{"formula": "copper", "sg": "Fm-3m, #225", "case": "(111) cleavage through a layer of substitutional Ca on Cu sites, 1 Ca per 4 primitive in-plane unit cells (planar density 4.52 × 10¹⁴ cm⁻²), electrically neutral cell, fracture plane between layers initially 2.06 Å apart", "xc": "DFT (r2SCAN)", "remark": "not checked against measurements", "relaxed work of separation (both faces together) [J/m²]": 1.139}